Computed values

Crystal; Case; Method; Remark; Result
a-HfO2 with an OH site density of 6.7 sites/nm²; "reaction Hf(NMe2)4 → HfC8H24N4(H)* (in which the surface's O-H bond parts, with what it took from the surface in brackets; Hf(NMe2)4 = tetrakis(dimethylamido)hafnium) at a full inhibitor layer of p-toluidine (bound by toluidine + OH* → C7H8N* + H2O; 4.2 per nm²), at a gas pressure of 10 Pa, in a 1.19 nm² simulation cell"; transition-state theory on optB88-vdW//r²SCAN+rVV10; "not checked against measurements; a higher saddle may lie on the way; a product has no bond to the surface, and might desorb; one patch of a glass that a learned potential made; other bonds change too; the product can fall back, so it assumes a further step that takes 1 s; with estimated vibrations"; "log10(net TOF / s⁻¹) at 150 °C, without competing reactions -31.8; log10(net TOF / s⁻¹) at 250 °C, without competing reactions -26.8; log10(net TOF / s⁻¹) at 350 °C, without competing reactions -24.0"
clean (110) surface of tungsten; "reaction MoCl5 → MoCl4* + Cl* at a full inhibitor layer of aniline (bound by aniline → C6H6N* + ½ H2; 2.7 per nm²), at a gas pressure of 10 Pa, in a 1.48 nm² simulation cell"; transition-state theory on optB88-vdW//r²SCAN+rVV10; "not checked against measurements; from a constrained structure, not a true saddle; its electronic state is in doubt; other bonds change too; the inhibitors move aside, over an unknown barrier; the product can fall back, so it assumes a further step that takes 1 s; with estimated vibrations"; "log10(net TOF / s⁻¹) at 250 °C, without competing reactions -1.0; log10(net TOF / s⁻¹) at 400 °C, without competing reactions -0.6; log10(net TOF / s⁻¹) at 550 °C, without competing reactions -0.3"
(101) surface of α-cristobalite SiO2 with 4.9 Si–H bonds per nm²; reaction Si-H* + Hf(NEtMe)4 → Si-Hf(NEtMe)3* + HNEtMe (Hf(NEtMe)4 = tetrakis(ethylmethylamido)hafnium), at a gas pressure of 10 Pa, in a 1.63 nm² simulation cell; transition-state theory on rev-vdW-DF2//r²SCAN+rVV10; "this method missed its lab check on sticking probabilities; with estimated vibrations"; "log10(net TOF / s⁻¹) at 150 °C, without competing reactions -14.0; log10(net TOF / s⁻¹) at 250 °C, without competing reactions -12.5; log10(net TOF / s⁻¹) at 350 °C, without competing reactions -11.5; log10(net TOF / s⁻¹) at 450 °C, without competing reactions -10.7"
bare TiN(100) surface; "reaction Ru(EtCp)(NC4H4) → Ru(EtCp)* + NC4H4* (Ru(EtCp)(NC4H4) = (ethylcyclopentadienyl)(pyrrolyl)ruthenium) at a full inhibitor layer of butanethiol (bound by BuSH → C4H9S* + ½ H2; 5.6 per nm²), at a gas pressure of 10 Pa, in a 1.78 nm² simulation cell"; transition-state theory on optB88-vdW//r²SCAN+rVV10; "not checked against measurements; from a constrained structure, not a true saddle; its electronic state is in doubt; the final products' energy is unknown; the inhibitors move aside, over an unknown barrier; the reference layer relaxed to a lower form; with estimated vibrations"; "log10(net TOF / s⁻¹) at 150 °C, without competing reactions -77.3; log10(net TOF / s⁻¹) at 250 °C, without competing reactions -62.8; log10(net TOF / s⁻¹) at 350 °C, without competing reactions -52.9"